Calculated properties

PBEsol ΔSCF on r2SCAN+rVV10 geometries gives a surface Ti atom (bonded to 5 O, and to O of the adsorbate; 0.7 Å below the adsorbate-free surface's top heavy atom) beside intact adsorbed EtOH on bare anatase-phase TiO₂ (101) substrate (surface coverage 0.86 nm⁻²) (remark: less sure for a transition metal in a compound) a core-level Ti 2p3/2 binding-energy shift (relative to the substrate's own line) of 0.04 eV.